Crystal, Space group, Case, experimental value, Functional, Result
3C-SiC, #216, -, hole mass 0.45 m_e (3C), PBEsol, hole eff. mass (directional harmonic avg.) 0.492 m0
SnVS₄, #65, -, -, PBEsol, d_max from V to its first coordination shell 2.355 Å
HfNbO4, P-4m2, -, -, PBEsol, a 3.548 Å; length of lattice vector c 5.039 Å; density 8.778 g/cm^3; mean NN distance 2.055 Å; shortest interatomic distance involving Nb 2.041 Å
Mg3ZnO4, Pm-3m, -, -, AM05, volume per atom 9.6 Å^3/atom
Bi₂Sb₂S₃Te₃, #8, -0.75% [010] uniaxial strain, -, PBE+D3(BJ), strain energy 0.318 meV per atom; stress along the uniaxial loading direction (positive for tension) -0.463 GPa
AlGaSb₂, #8, "under uniaxial strain of +3.6% in the [100] direction, other dimensions fixed", -, PBEsol, mean NN distance 2.678 Å; shortest Ga–neighbor distance in the first coordination shell 2.672 Å; d_max from Ga to its first coordination shell 2.720 Å
Zn2As2O7, C2/m, at 3 GPa, -, PBEsol, computed minimum direct band gap 2.228 eV
TiRuSr₂O₆, #87, -, -, PBE, formation energy from the elements -2.48 eV/atom
MoWCr₂N₄, #25, (001) in-plane biaxial strain of -1.5%, -, PBE, total magnetic moment per atom 0.24 μB per atom
bct Si, #139, -, -, PBE, lowest zone-center optical phonon frequency (negative if imaginary) 145.6 cm-1
CdMgSSe, #156, -, -, MACE-MPA-0 (machine-learned potential), volume per atom 26.7 Å^3/atom
NbZrHfS₆, #156, (0001) in-plane biaxial strain of +2.4%, -, PBE+D3(BJ), volume per atom 21.3 Å^3/atom